compound & symmetry & system & experiment & method & result \\
\hline
Al6PAs5 & P3m1 & - & - & DFT-r2SCAN & cell volume per atom 23 Å^3/atom \\
LaYAlGaO₆ & R3, #146 & ε_biax = +1.5% in the (0001) plane & - & DFT-r2SCAN & conduction-band effective mass 0.59 m_0 \\
PdMn & P4/mmm & - & PdMn (CuAuI type, P4/mmm): ordered moment 4.4 μB (for Mn, 298 K, neutron diffraction) & DFT-PBEsol & electronic DOS in a window of about ±0.4 eV centered on the Fermi energy 0.531 states/eV per atom; maximum zone-centre phonon frequency ω_max of the modelled cell 223.9 1/cm; maximum atom-resolved spin moment 3.637 μB \\
Sn₃CdMgSe₅ & Cm, #8 & - & - & DFT-PBE & conduction-band effective mass 0.23 m_0 \\